Computed values

[B2GP-PLYP-D3(BJ)//ωB97X-D3(BJ)] gas-phase dissociative ionization e⁻ + Hmmp → CH3OCHC(CH3)2OH + H⁺ + 2 e⁻, parent molecule: 1-methoxy-2-methyl-2-propanol (remark: this method's mean absolute error is over its lab check's limit): thermochemical threshold at 0 K = 17.57 eV
[ωB97M-V//ωB97X-D3(BJ)] the gas-phase dissociative ionization e⁻ + MoCl(OH) → Mo(OH)⁺ + Cl + 2 e⁻ (remark: not checked against measurements): thermochemical threshold at 0 K = 11.66 eV